Calculated properties

Formula; System; Method; Remark; Te 3d5/2 core-electron binding energy (CEBE) relative to vacuum after calibration to a single measured line [eV]
gaseous diisopropyltellurium (Te(iPr)2); Te atom (bonded to 2 C), isolated gas-phase molecule; HSE06 ΔSCF on r2SCAN+rVV10 geometries; "its lab check passed, but lacked some of these elements; its calibration, in a metal, may not carry over"; 578.98